Calculated properties

A W_{i} center in fluorite CeO2 was studied in r2SCAN (remark: the spin is unsure; a lower state may be missing), where its unpaired electrons (charge +6) equals 0.0, its unpaired electrons (charge +4) equals 2, its unpaired electrons (charge +3) equals 1, its unpaired electrons (charge +2) equals 0.0, its local moment on the W atom (charge +4, in its PAW sphere) equals 1.23 μB and its local moment on the W atom (charge +3, in its PAW sphere) equals 0.67 μB.

Within r2SCAN, Ga on C's site in 4H-SiC [P63mc] (on the 2b site with 4 Si neighbours at a mean 1.88 Å) (remark: the spin is unsure) is found to have a unpaired electrons (charge +3) of 2, a unpaired electrons (charge 0) of 1, a unpaired electrons (charge -1) of 0.0, a local moment on the Ga atom (charge +3, in its PAW sphere) of 0.45 μB and a local moment on the Ga atom (charge 0, in its PAW sphere) of 0.23 μB.

A S_{O} center in tetragonal perovskite BaTiO3 (on the 1b site with 2 Ti neighbours at a mean 2.05 Å) was studied in r2SCAN (remark: the perfect host is probably unstable at 0 K), where its unpaired electrons (charge +3) equals 1, its unpaired electrons (charge +2) equals 0.0, its unpaired electrons (charge 0) equals 0.0 and its local moment on the S atom (charge +3, in its PAW sphere) equals 0.32 μB.

Within r2SCAN, Be on B's site in zinc-blende BP [F-43m] is found to have a unpaired electrons (charge 0) of 1, a unpaired electrons (charge -1) of 0.0 and a local moment on the Be atom (charge 0, in its PAW sphere) of 0.04 μB.

A Sn_{As} center in As2Se3 [C2/m] (on the 4i site with 6 Se neighbours at a mean 2.68 Å) was studied in r2SCAN+rVV10, where its unpaired electrons (charge +1) equals 0.0, its unpaired electrons (charge 0) equals 1 and its local moment on the Sn atom (charge 0, in its PAW sphere) equals 0.15 μB.

Interstitial As in Al7BN8 [Cm] (an ordered alloy) was studied in r2SCAN (remark: the spin is unsure; a lower state may be missing), where its unpaired electrons (charge +3) equals 0.0, its unpaired electrons (charge +2) equals 1, its unpaired electrons (charge +1) equals 0.0, its unpaired electrons (charge 0) equals 1, its unpaired electrons (charge -1) equals 0.0 and its unpaired electrons (charge -2) equals 1.

A S_{O} center in rutile GeO2 [P4_2/mnm] was studied in r2SCAN, where its unpaired electrons (charge +2) equals 0.0, its unpaired electrons (charge +1) equals 1, its unpaired electrons (charge 0) equals 0.0 and its local moment on the S atom (charge +1, in its PAW sphere) equals 0.49 μB.

Within r2SCAN+rVV10, a Ge_{W} center in 2H-WSe2 (remark: a lower state may be missing; the spin is unsure) is found to have a unpaired electrons (charge +1) of 1 and a local moment on the Ge atom (charge +1, in its PAW sphere) of 0.00 μB.

Within r2SCAN, H on N's site in alpha-Si3N4 [P31c] (on the 2a site with 3 Si neighbours at a mean 1.73 Å) is found to have a unpaired electrons (charge +2) of 0.0, a unpaired electrons (charge 0) of 0.0, a unpaired electrons (charge -1) of 1, a unpaired electrons (charge -2) of 0.0, a unpaired electrons (charge -4) of 0.0 and a local moment on the H atom (charge -1, in its PAW sphere) of 0.01 μB.

An Y_{Si} center in zircon-type ZrSiO4 was studied in r2SCAN, where its unpaired electrons (charge +3) equals 0.0, its unpaired electrons (charge +2) equals 1, its unpaired electrons (charge +1) equals 0.0, its unpaired electrons (charge 0) equals 1 and its unpaired electrons (charge -1) equals 0.0.

Within r2SCAN, a Ru_{i} center in alpha-GaN (remark: the spin is unsure; a lower state may be missing) is found to have a unpaired electrons (charge +3) of 1, a unpaired electrons (charge +2) of 0.0, a unpaired electrons (charge +1) of 1, a unpaired electrons (charge -1) of 1, a local moment on the Ru atom (charge +3, in its PAW sphere) of 0.65 μB and a local moment on the Ru atom (charge -1, in its PAW sphere) of 0.70 μB.

A Mg_{Sc} center in cubic Sc2O3 (on the 24d site with 6 O neighbours at a mean 2.12 Å) was studied in r2SCAN, where its unpaired electrons (charge +1) equals 0.0, its unpaired electrons (charge 0) equals 1 and its unpaired electrons (charge -1) equals 0.0.

A Ni_{i} center in baddeleyite (ZrO2) was studied in r2SCAN (remark: a lower state may be missing), where its unpaired electrons (charge +3) equals 1, its unpaired electrons (charge +2) equals 0.0, its unpaired electrons (charge +1) equals 1, its unpaired electrons (charge 0) equals 0.0, its local moment on the Ni atom (charge +3, in its PAW sphere) equals 0.71 μB and its local moment on the Ni atom (charge +1, in its PAW sphere) equals 0.87 μB.

Within r2SCAN, interstitial Al in HfZrO4 [Cmmm] (remark: the spin is unsure; a lower state may be missing) is found to have a unpaired electrons (charge +3) of 0.0 and a unpaired electrons (charge +2) of 1.

Sn on Mo's site in 2H-MoS2 [P63/mmc] was studied in r2SCAN+rVV10 (remark: the spin is unsure), where its unpaired electrons (charge -1) equals 1, its unpaired electrons (charge -2) equals 0.0 and its local moment on the Sn atom (charge -1, in its PAW sphere) equals 0.01 μB.

Within r2SCAN, a Mo_{i} center in c-In2O3 (remark: the spin is unsure; a lower state may be missing) is found to have a unpaired electrons (charge +6) of 0.0, a unpaired electrons (charge +5) of 1, a unpaired electrons (charge +4) of 2 and a unpaired electrons (charge +3) of 3.